Computed values

[r²SCAN] AgRhF6 (P-1): me* at 28° from c = 1.4 m_e, me* at 28° from a = 2.7 m_e, electron effective mass at 11° from the normal to the ac plane = 9.5 m_e
[r2SCAN+rVV10] Li2(O2)Br2 (C2/m): me*[100] = 6.3 m_e, electron effective mass along b = 18 m_e
[r2SCAN+U] grattarolaite (Fe3O3(PO4)): me* (∥ ab) = 26 m_e, me* along c = 26 m_e
[r2SCAN+rVV10] C12H24CdCl6N4O2 (P-1): electron effective mass me* (2° off the b-axis) = 26 m_e